{"formula": "Zn6MoWN8", "sg": "Pm, monoclinic", "xc": "GGA-PBEsol", "directionally averaged hole effective mass (harmonic mean) [m_0]": 1.400, "mixing energy relative to Zn3MoN4 and Zn3WN4 in the Pmn21 structure [meV atom⁻¹]": 0.114}
{"formula": "Hf3Ge2SiN8", "sg": "C2/m, monoclinic", "xc": "r2SCAN meta-GGA", "remark": "doubtful", "directionally averaged hole effective mass (harmonic mean) [m_0]": 0.685}